Calculated properties

r²SCAN on HSE06 geometries run on wurtzite AlN (space group P63mc), Ti on Al's site next to Zr on Al's site, charge +1, spin 1/2, about Cs symmetry, nucleus: Al with 4 N at 1.86 to 1.90 Å, 3.23 Å from the atom with the most spin, mean of 2 alike (remark: the isotropic part lacks core polarization) finished: isotropic ²⁷Al HFCC = 6.35 MHz, ²⁷Al anisotropic hyperfine constant b (A∥ = a + 2b) = 0.87 MHz